crystal, space group, system, method, result
Sn3TiBa4O12, "Im-3m, No. 229", -, PBE, volume 14.3 Å³/atom
PbTiO3, Pmm2, "P substituting for O (site 1 of 3), under +0.75% of biaxial strain in the (100) plane, 1 in 18", PBEsol, a-axis length 4.097 Å; b-axis length 3.903 Å; cell length c 4.241 Å; mean dopant–neighbour distance over the 2 closest atoms 2.423 Å; volume change per atom 6.453 %